Computed values

formula	space group	case	theory	result
rock-salt zinc telluride	-	same cell size and shape as MnTe	GGA-PBEsol	mean distance to the nearest neighbour 2.802 Å; mean distance from the Zn site to its 6 nearest neighbours 2.802 Å
YAgMg	P-62m, No. 189	same cell size and shape as YAgGe	r²SCAN	mean distance to the nearest neighbour 2.824 Å; mean distance from the Mg site to its 9 nearest neighbours 2.888 Å
GeSb2S4	-	isolated sheet	GGA-PBE	mean distance to the nearest neighbour 2.660 Å; height between the outermost atoms 10.12 Å; lattice constant a 3.862 Å; mean distance from the S site to its first shell of neighbours 2.811 Å
Zr2CS MAX phase	P63/mmc	+2.4% biaxial strain in the (11-20) plane, other dimensions held	r²SCAN	mean distance to the nearest neighbour 2.445 Å; shortest distance from C to its first shell of neighbours 2.344 Å; longest distance from C to its first shell of neighbours 2.373 Å
Sr2RuBiO6	P4/mmm	on the lattice of Sr2RuNbO6	GGA-PBEsol	mean distance to the nearest neighbour 2.102 Å; mean distance from the Bi site to its 6 nearest neighbours 2.004 Å
ordered W0.375Mo0.625N	P-6m2, No. 187	uniaxial ε_[0001] = +1.5%, ε⊥ = 0	r²SCAN	mean distance to the nearest neighbour 2.169 Å; shortest distance from W to its first shell of neighbours 2.145 Å; longest distance from W to its first shell of neighbours 2.288 Å
ordered CdSe0.4Te0.6	R3m, No. 160	+3.38% shear deformation between [1-100] and [11-20]	GGA-PBE	mean distance to the nearest neighbour 2.751 Å; shortest distance from Se to its first shell of neighbours 2.684 Å; longest distance from Se to its first shell of neighbours 2.766 Å
1T-vanadium(IV) sulfide	P-3m1, No. 164	same cell size and shape as TaS2	PBE+D3(BJ)	mean distance to the nearest neighbour 2.380 Å; mean distance from the V site to its 6 nearest neighbours 2.380 Å
Ti3NiSi8	Cmmm, No. 65	same cell size and shape as Co3NiSi8	GGA-PBEsol	mean distance to the nearest neighbour 2.224 Å; mean distance from the Ti site to its 8 nearest neighbours 2.346 Å
Re2VS4Se2	-	isolated sheet, biaxial strain ε∥ = +1%	GGA-PBEsol	mean distance to the nearest neighbour 2.376 Å; height between the outermost atoms 3.192 Å; shortest distance from S to its first shell of neighbours 2.322 Å; longest distance from S to its first shell of neighbours 2.422 Å
Sc5In2N7	Immm, No. 71	uniaxial ε_[100] = -2.4%, ε⊥ = 0	GGA-PBEsol	mean distance to the nearest neighbour 2.209 Å; shortest distance from Sc to its first shell of neighbours 2.173 Å; longest distance from Sc to its first shell of neighbours 2.268 Å
In7GaTeSe7	P3m1, No. 156	+3.6% shear deformation between [11-20] and [0001]	PBE+D3(BJ)	mean distance to the nearest neighbour 2.661 Å; shortest distance from Ga to its first shell of neighbours 2.557 Å; longest distance from Ga to its first shell of neighbours 2.629 Å
Zr3Nb3C2N4	P4mm, No. 99	+3% biaxial (001) strain at constant perpendicular cell length	GGA-PBE	mean distance to the nearest neighbour 2.244 Å; shortest distance from Zr to its first shell of neighbours 2.250 Å; longest distance from Zr to its first shell of neighbours 2.349 Å
ordered Ge0.2Si0.8	Imma, No. 74	same cell size and shape as SnSi4	GGA-PBE	mean distance to the nearest neighbour 2.459 Å; mean distance from the Ge site to its 4 nearest neighbours 2.493 Å
Al3As2Sb	P3m1, No. 156	+1.5% biaxial (10-10) strain at constant perpendicular cell length	r²SCAN	mean distance to the nearest neighbour 2.516 Å; shortest distance from Al to its first shell of neighbours 2.490 Å; longest distance from Al to its first shell of neighbours 2.695 Å
BaGeO2	-	isolated sheet, same cell size and shape as PbGeO2	GGA-PBE	mean distance to the nearest neighbour 2.038 Å; height between the outermost atoms 2.847 Å; mean distance from the Ba site to its 3 nearest neighbours 2.624 Å
CSi5	I-4m2, No. 119	+2.25% shear deformation between [100] and [001]	GGA-PBEsol	mean distance to the nearest neighbour 2.154 Å; shortest distance from Si to its first shell of neighbours 2.026 Å; longest distance from Si to its first shell of neighbours 2.307 Å
SnNbH4	R-3m	on the lattice of TiNbH4	GGA-PBEsol	mean distance to the nearest neighbour 1.889 Å; mean distance from the Sn site to its 8 nearest neighbours 2.132 Å
Sr2HfTiO6	P4/mmm, No. 123	-1.5% biaxial (100) strain at constant perpendicular cell length	GGA-PBEsol	mean distance to the nearest neighbour 2.112 Å; shortest distance from Hf to its first shell of neighbours 1.979 Å; longest distance from Hf to its first shell of neighbours 2.032 Å
γ′-AlNi3	Pm-3m, No. 221	same cell size and shape as MnNi3	GGA-PBEsol	mean distance to the nearest neighbour 2.478 Å; mean distance from the Al site to its 12 nearest neighbours 2.478 Å
BaSrTi2O6 (BST 50/50)	P4/mmm, No. 123	+3.6% biaxial (110) strain at constant perpendicular cell length	GGA-PBEsol	mean distance to the nearest neighbour 2.169 Å; shortest distance from Ba to its first shell of neighbours 2.839 Å; longest distance from Ba to its first shell of neighbours 2.882 Å
HfSTe	-	isolated sheet	GGA-PBEsol	mean distance to the nearest neighbour 2.647 Å; height between the outermost atoms 3.389 Å; lattice constant a 3.641 Å; mean distance from the Hf site to its 6 nearest neighbours 2.711 Å
CoCuNi	P3m1, No. 156	same cell size and shape as CoPdNi	GGA-PBEsol	mean distance to the nearest neighbour 2.506 Å; mean distance from the Cu site to its 12 nearest neighbours 2.592 Å
In2Sb2Se3Te3	Imm2	-3% uniaxial strain along [001], other dimensions held	r²SCAN	mean distance to the nearest neighbour 2.898 Å; shortest distance from Te to its first shell of neighbours 2.976 Å; longest distance from Te to its first shell of neighbours 3.244 Å
SrAg4PbO4	C2	+3% biaxial strain in the (010) plane, other dimensions held	GGA-PBE	mean distance to the nearest neighbour 2.160 Å; shortest distance from Ag to its first shell of neighbours 2.103 Å; longest distance from Ag to its first shell of neighbours 2.136 Å
HfMoN2	Imm2, No. 44	uniaxial ε_[100] = -1.5%, ε⊥ = 0	GGA-PBE	mean distance to the nearest neighbour 2.201 Å; shortest distance from N to its first shell of neighbours 2.185 Å; longest distance from N to its first shell of neighbours 2.278 Å
Pd6Ge2Si	P-6, No. 174	+0.75% shear deformation between [0001] and [11-20]	GGA-PBE	mean distance to the nearest neighbour 2.501 Å; shortest distance from Pd to its first shell of neighbours 2.445 Å; longest distance from Pd to its first shell of neighbours 3.252 Å
HfZrSnGeO8	Pm	-1.5% uniaxial strain along [001], other dimensions held	GGA-PBEsol	mean distance to the nearest neighbour 1.988 Å; shortest distance from Hf to its first shell of neighbours 2.047 Å; longest distance from Hf to its first shell of neighbours 2.082 Å
Li4Tl3GaSe8	R3m, No. 160	same cell size and shape as Li4In3GaSe8	GGA-PBE	mean distance to the nearest neighbour 2.490 Å; mean distance from the Tl site to its 4 nearest neighbours 2.729 Å
BiAlO3	R3m, No. 160	same cell size and shape as BiScO3	GGA-PBEsol	mean distance to the nearest neighbour 1.922 Å; mean distance from the Al site to its 6 nearest neighbours 2.128 Å
MnNiCl4	-	isolated sheet, same cell size and shape as CdNiCl4	GGA-PBEsol	mean distance to the nearest neighbour 2.420 Å; height between the outermost atoms 2.621 Å; mean distance from the Mn site to its 6 nearest neighbours 2.525 Å
PbO (lead monoxide)	P4/nmm, No. 129	same cell size and shape as SnO	PBE+D3(BJ)	mean distance to the nearest neighbour 2.276 Å; mean distance from the Pb site to its 4 nearest neighbours 2.276 Å